Computed values

orthorhombic Al2CoNi in Amm2, orthorhombic was studied in DFT (r2SCAN), where its reflectivity at 589 nm equals 41.73 %, its refractive index at 589 nm equals 2.404, its absorption index k at 589 nm equals 2.217, its refractive index at 193 nm equals 1.696 and its absorption index k at 193 nm equals 2.544.